Computed values

According to r2SCAN+rVV10, Bi7Te (R-3m) has a volumetric mass density of 9.41 g/cm^3, a decomposition energy ΔEd (compound minus competing phases) of 11 meV/atom, an atomization energy per atom of 2.59 eV atom⁻¹ and an electronic density of states at the Fermi level N(EF) of 0.28 per eV per atom. At the r2SCAN level, Tl3Ta4O12 (R-3m) shows a shear elastic modulus of 69 GPa and an elastic modulus (E) of 176 GPa.